Simulation summary

We ran PBEsol on HSE06 geometries on the Co(Zr) defect in baddeleyite (ZrO2) (charge -2, spin 3/2, about C1 symmetry, nucleus: O with 3 Zr at 2.10 to 2.19 Å and 1 Co at 2.32 Å, 2.32 Å from the atom with the most spin) and found that its a_iso(¹⁷O) is -9.89 MHz, its ¹⁷O dipolar hyperfine coupling T (A∥ = a_iso + 2T) is -2.11 MHz, its CQ(¹⁷O) is -1.20 MHz and its spin density integrated over the atom's Voronoi cell is 0.032 electrons.